formula, space group, case, theory, remark, result
In5AgO8, F-43m, -, r²SCAN, "may be too low, without LO-TO splitting", frequency of the highest phonon mode 592 cm-1
VSbO5, C2/c, electrons, r²SCAN with spin–orbit coupling, -, Seebeck coefficient at 300 K and a carrier concentration of 1e+18 cm⁻³ -532 uV/K; Seebeck coefficient at 300 K and a carrier concentration of 1e+19 cm⁻³ -336 uV/K; Seebeck coefficient at 300 K and a carrier concentration of 1e+20 cm⁻³ -153 uV/K; Seebeck coefficient at 300 K and a carrier concentration of 1e+21 cm⁻³ -41 uV/K
MgK6O4, P63mc, n-type conduction, r²SCAN with spin–orbit coupling, -, Seebeck coefficient at 900 K and a carrier concentration of 1e+18 cm⁻³ -568 uV/K; Seebeck coefficient at 900 K and a carrier concentration of 1e+19 cm⁻³ -371 uV/K; Seebeck coefficient at 900 K and a carrier concentration of 1e+20 cm⁻³ -184 uV/K; Seebeck coefficient at 900 K and a carrier concentration of 1e+21 cm⁻³ -49 uV/K
PaBa2O4, Pbam, -, r²SCAN, "may be too low, without LO-TO splitting", frequency of the highest phonon mode 507 cm-1